Computed values

Q: What does r²SCAN+rVV10 give for an isolated slab with 8 metal-atom layers built from bulk ferroelectric Pca21 ZrO2 in the (101) orientation (polar axis c, with 1 H2O taken up on each face per 37 Å² cell) (remark: not checked against measurements; it may have no barrier to the lower form; sensitive to the arrangement of H; only metastable)?
A: The E_vac(P+ face) − E_vac(P− face) is -2.02 eV and the ionization potential change ΔI compared with the bare slab (bulk valence band top to vacuum level, both faces averaged) is 0.29 eV.

Q: What does r²SCAN on r²SCAN+rVV10 geometries give for an isolated slab with 8 metal-atom layers built from bulk ferroelectric Pca21 HfO2 in the (101) orientation (polar axis c, with 1 HF taken up on each face per 36 Å² cell) (remark: not checked against measurements; sensitive to the arrangement of H)?
A: The E_vac(P+ face) − E_vac(P− face) is -2.62 eV.

Q: What does LDA on r²SCAN+rVV10 geometries give for an isolated slab with 8 metal-atom layers built from bulk ferroelectric Pca21 Hf0.5Zr0.5O2 in the (011) orientation (polar axis c, Hf and Zr in alternate planes, with 1 × (NH2⁻ added on the positive face and H⁺ added on the negative face) per 37 Å² cell) (remark: not checked against measurements; sensitive to the arrangement of H)?
A: The E_vac(P+ face) − E_vac(P− face) is 0.73 eV.